LaH2(111)/RuSb2(101)
functional: r2SCAN+rVV10
remark: this method failed a lab check: work of separation
ideal work of separation (W_sep): 2.05 J m-2

CsPbF3(100)/Si(111), coincidence cell 3
functional: r2SCAN+rVV10
minimum atom–atom distance between film and substrate: 1.68 Å